First-principles data

At the evGW0@r2SCAN level, KCO2H [Cmcm] shows a theoretical minimum vertical band gap of 8.783 eV. At the HSE06 level, SrAgAsO$_4$ [Cmcm] shows a theoretical minimum vertical band gap of 4.135 eV. According to r2SCAN+SOC, CoPdPt$_2$N [P4/mmm] has a magnetization M of 0.45 Bohr magnetons per atom. At the PBEsol level, CdCN$_2$ [R-3m] (-0.75% uniaxial strain parallel to [11-20]) shows a total (electronic + ionic) dielectric constant of 12.1. At the vdW-DF-C09 level, TiTaGe [I4/mmm] (remark: doubtful: it includes the strain energy of another functional's geometry) shows a formation energy from the elements of -0.50 eV atom⁻¹. At the DD-r2SCANH level, bridgmanite (MgSiO3) [Pnma] shows a theoretical band gap of 9.97 eV. When MgSiO3 (enstatite, Pbca) is measured, the band gap is 8.8 eV (300 K, normal-incidence specular reflectance). According to r²SCAN, ordered In$_{1.5}$Ga$_{0.5}$SSe$_2$ [Cm] has a CBM effective mass of 0.25 m₀. At the EAM (force field) level, TiTa$_4$Mo [C2/m] (-0.75% uniaxial strain parallel to [100]) shows an elastic strain energy of 0.475 meV per atom and an applied uniaxial stress (σ > 0 for tension) of -1.153 GPa.